Computed values

The S_O–Ca_Hf complex in monoclinic HfO2 (P2_1/c, no. 14) (in its lowest form at each charge) was studied in DD-r²SCAN (remark: not checked against measurements), where its relaxation volume (charge -2, Fermi level at the valence band top) equals 11.8 Å³, its relaxation volume (charge -2, Fermi level at the conduction band bottom) equals 9.3 Å³, its slope of the formation energy with tensile biaxial strain in the (001) plane (charge -2, Fermi level at the valence band top) equals -489 meV/% and its slope of the formation energy with tensile strain under uniaxial stress along [100] (charge -2, Fermi level at the valence band top) equals -134 meV/%.

Within LAK on r²SCAN geometries, an O atom (neighbours In at 2.10 Å (which has 6 O), In at 2.11 Å (6 O), Zn at 2.14 Å (5 O), In at 2.18 Å (4 O); 2.85 Å from the defect) at an O vacancy holding one H (charge 0; as H on metal; the missing O was bonded to 2 In and 1 Zn; nearest metals In at 2.1 Å, In at 2.2 Å, Zn at 2.8 Å, In at 3.5 Å and Zn at 3.7 Å) in non-crystalline In-Zn oxide of metal composition In:Zn = 2:1 (remark: a learned potential made the glass; it may ionize in a larger cell; this form is never the stable one in HSE06) is found to have a net s spin on the atom (in its PAW sphere) of 0.009 electrons and a net p spin on the atom (in its PAW sphere) of 0.065 electrons.